{"formula": "half-Heusler LuNiSb", "sg": "F-43m", "xc": "GGA-PBEsol", "theoretical min. direct gap [eV]": 1.218}
{"formula": "wolframite-type ScTaO4", "sg": "P2/c", "xc": "HSE06", "theoretical min. direct gap [eV]": 5.834}
{"formula": "Ag4Br3Cl", "sg": "Pm-3m", "xc": "HSEsol", "theoretical min. direct gap [eV]": 3.709}
{"formula": "CdVBiO6", "sg": "P-1, #2", "xc": "PBEsol0", "theoretical min. direct gap [eV]": 2.878}